Calculated properties

harmonic transition-state theory on r²SCAN+rVV10//rev-vdW-DF2 predicts that the surface reaction HF(ads) → F(ads) + H(ads) on Rh(211) (remark: the same calculation in rev-vdW-DF2 missed its lab check on barriers; the slab's lower magnetic state isn't used) has a log10 of the forward rate constant in s⁻¹ (200 °C) of 10.3, a log10 of the forward rate constant in s⁻¹ (300 °C) of 10.7, a log10 of the forward rate constant in s⁻¹ (400 °C) of 10.9, a log10 of the backward rate constant in s⁻¹ (300 °C, per site at unit coverages) of 4.1 and a log10 of the reaction probability per collision from the gas (300 °C) of -0.2.
harmonic transition-state theory on optB88-vdW//rev-vdW-DF2 gives the reaction Ru(cyclo[CH2CHCHCHCHCH])(CO)3* → Ru(CO)3* + cyclo[CH2CHCHCHCHCH]* on Ru(0001) (remark: the same calculation in rev-vdW-DF2 missed its lab check on barriers; the saddle is mainly another motion than the bond's breaking) a log10 of the forward rate constant in s⁻¹ (200 °C) of 13.0, a log10 of the forward rate constant in s⁻¹ (300 °C) of 13.1, a log10 of the forward rate constant in s⁻¹ (400 °C) of 13.1 and a log10 of the backward rate constant in s⁻¹ (300 °C, per site at unit coverages) of 3.9.
harmonic transition-state theory on r²SCAN+rVV10//rev-vdW-DF2 gives the elementary step *Al(CH3CH(CH2)CH3)I → *Al(CH3CH(CH2)CH3) + *I on the Al termination of γ-TiAl(110) (remark: the same calculation in rev-vdW-DF2 missed its lab check on barriers; the slab's lower magnetic state isn't used) a log10 of the forward rate constant in s⁻¹ (200 °C) of 11.8, a log10 of the forward rate constant in s⁻¹ (300 °C) of 11.9, a log10 of the forward rate constant in s⁻¹ (400 °C) of 12.0 and a log10 of the backward rate constant in s⁻¹ (300 °C, per site at unit coverages) of 11.8.
harmonic transition-state theory on rev-vdW-DF2 gives CO2* → CO* + O* on Ir(111) (remark: this method missed its lab check on barriers) a log10 of the forward rate constant in s⁻¹ (200 °C) of 5.9, a log10 of the forward rate constant in s⁻¹ (300 °C) of 6.7, a log10 of the forward rate constant in s⁻¹ (400 °C) of 7.3, a log10 of the backward rate constant in s⁻¹ (300 °C, per site at unit coverages) of 1.5 and a log10 of the reaction probability per collision from the gas (300 °C) of -5.8.
harmonic transition-state theory on optB88-vdW//rev-vdW-DF2 predicts that breakdown of CHCHCC already adsorbed on Al-terminated Al3Ti(110) into CHCHC* and adsorbed C (remark: the same calculation in rev-vdW-DF2 missed its lab check on barriers) has a log10 of the forward rate constant in s⁻¹ (200 °C) of -0.6, a log10 of the forward rate constant in s⁻¹ (300 °C) of 1.7, a log10 of the forward rate constant in s⁻¹ (400 °C) of 3.4 and a log10 of the backward rate constant in s⁻¹ (300 °C, per site at unit coverages) of 5.3.
harmonic transition-state theory on optB88-vdW//rev-vdW-DF2 predicts that the surface reaction Si3H8(ads) + Cl(ads) → SiH3SiH2SiH2(ads) + HCl(ads) on Si-terminated TiSi(210) (lattice parameters b < c < a) (remark: the same calculation in rev-vdW-DF2 missed its lab check on barriers; an adsorbate has partly split; a lower path, on which other bonds change too, may exist) has a log10 of the forward rate constant in s⁻¹ (200 °C, per site at unit coverages) of -3.9, a log10 of the forward rate constant in s⁻¹ (300 °C, per site at unit coverages) of -0.9, a log10 of the forward rate constant in s⁻¹ (400 °C, per site at unit coverages) of 1.2 and a log10 of the backward rate constant in s⁻¹ (300 °C, per site at unit coverages) of 7.9.
harmonic transition-state theory on rev-vdW-DF2 gives the reaction cyclo[C(CH2CH3)CH2CH2CH2CH2]* → cyclo[C(CH2CH3)CH2CH2CH2CH]* + H* on Al/Ni-terminated NiAl(110) (remark: this method missed its lab check on barriers) a log10 of the forward rate constant in s⁻¹ (200 °C) of 12.7, a log10 of the forward rate constant in s⁻¹ (300 °C) of 13.0, a log10 of the forward rate constant in s⁻¹ (400 °C) of 13.1 and a log10 of the backward rate constant in s⁻¹ (300 °C, per site at unit coverages) of 7.5.
harmonic transition-state theory on optB88-vdW//rev-vdW-DF2 gives detachment of the CCHCHCHCHCH ring from Mo(cyclo[CCHCHCHCHCH])* on Mo(111), with both the ring and Mo remaining adsorbed (remark: the same calculation in rev-vdW-DF2 missed its lab check on barriers; no saddle was found on the path) a log10 of the forward rate constant in s⁻¹ (200 °C) of 2.7, a log10 of the forward rate constant in s⁻¹ (300 °C) of 4.8, a log10 of the forward rate constant in s⁻¹ (400 °C) of 6.3 and a log10 of the backward rate constant in s⁻¹ (300 °C, per site at unit coverages) of 10.0.
harmonic transition-state theory on rev-vdW-DF2 predicts that the elementary step CH3CCHC(CH3)O* → CH3CCHC(CH2)O* + H* at the Co/Si-terminated (100) surface of CoSi (remark: this method missed its lab check on barriers) has a log10 of the forward rate constant in s⁻¹ (200 °C) of 8.4, a log10 of the forward rate constant in s⁻¹ (300 °C) of 9.3, a log10 of the forward rate constant in s⁻¹ (400 °C) of 9.8 and a log10 of the backward rate constant in s⁻¹ (300 °C, per site at unit coverages) of 10.2.
harmonic transition-state theory on optB88-vdW//rev-vdW-DF2 predicts that the reaction SiHOC(CH3)(CHC(CH3)(O))* → acac* + SiH* on Ni/Si-terminated NiSi(010) (axes b < a < c) (acac: acetylacetonate) (remark: the same calculation in rev-vdW-DF2 missed its lab check on barriers) has a log10 of the forward rate constant in s⁻¹ (200 °C) of 12.1, a log10 of the forward rate constant in s⁻¹ (300 °C) of 12.2, a log10 of the forward rate constant in s⁻¹ (400 °C) of 12.3 and a log10 of the backward rate constant in s⁻¹ (300 °C, per site at unit coverages) of 7.4.
harmonic transition-state theory on r²SCAN+rVV10//rev-vdW-DF2 predicts that CH3N(CH2)NH2* → CH3N(CH)NH2* + H* on W(110) (remark: the same calculation in rev-vdW-DF2 missed its lab check on barriers) has a log10 of the forward rate constant in s⁻¹ (200 °C) of 9.7, a log10 of the forward rate constant in s⁻¹ (300 °C) of 10.3, a log10 of the forward rate constant in s⁻¹ (400 °C) of 10.8 and a log10 of the backward rate constant in s⁻¹ (300 °C, per site at unit coverages) of 2.0.
harmonic transition-state theory on RPBE//rev-vdW-DF2 predicts that the CHCO* fragmentation step giving CH* + CO* on an Co(0001) slab has a log10 of the forward rate constant in s⁻¹ (200 °C) of 9.6, a log10 of the forward rate constant in s⁻¹ (300 °C) of 10.3, a log10 of the forward rate constant in s⁻¹ (400 °C) of 10.7 and a log10 of the backward rate constant in s⁻¹ (300 °C, per site at unit coverages) of 4.7.
harmonic transition-state theory on r²SCAN+rVV10//rev-vdW-DF2 gives the reaction SiH3F* → SiH2F* + H* on Mo/Si-terminated tetragonal MoSi2(110) (remark: the same calculation in rev-vdW-DF2 missed its lab check on barriers; it probably has a faster way to split) a log10 of the forward rate constant in s⁻¹ (200 °C) of 12.5, a log10 of the forward rate constant in s⁻¹ (300 °C) of 12.7, a log10 of the forward rate constant in s⁻¹ (400 °C) of 12.7, a log10 of the backward rate constant in s⁻¹ (300 °C, per site at unit coverages) of 13.0 and a log10 of the reaction probability per collision from the gas (300 °C) of 0.0.
harmonic transition-state theory on r²SCAN+rVV10//rev-vdW-DF2 predicts that CH2CC* → CHCC* + H* on the Si-terminated NbSi2(10-12) surface (remark: the same calculation in rev-vdW-DF2 missed its lab check on barriers) has a log10 of the forward rate constant in s⁻¹ (200 °C) of 4.4, a log10 of the forward rate constant in s⁻¹ (300 °C) of 5.9 and a log10 of the forward rate constant in s⁻¹ (400 °C) of 7.0.
harmonic transition-state theory on optB88-vdW//rev-vdW-DF2 gives the CF2C(O)CC(CF)O* fragmentation step giving CF2C(O)CCO* + CF* on an Cu(111) slab (remark: the same calculation in rev-vdW-DF2 missed its lab check on barriers) a log10 of the forward rate constant in s⁻¹ (200 °C) of 3.2, a log10 of the forward rate constant in s⁻¹ (300 °C) of 4.9, a log10 of the forward rate constant in s⁻¹ (400 °C) of 6.1 and a log10 of the backward rate constant in s⁻¹ (300 °C, per site at unit coverages) of 3.6.
harmonic transition-state theory on rev-vdW-DF2 predicts that the reaction MoO(OH)Cl2* → MoO2Cl2* + H* on Si-terminated Mo3Si(110) (remark: this method missed its lab check on barriers) has a log10 of the forward rate constant in s⁻¹ (200 °C) of 2.6, a log10 of the forward rate constant in s⁻¹ (300 °C) of 4.5, a log10 of the forward rate constant in s⁻¹ (400 °C) of 5.8 and a log10 of the backward rate constant in s⁻¹ (300 °C, per site at unit coverages) of 4.3.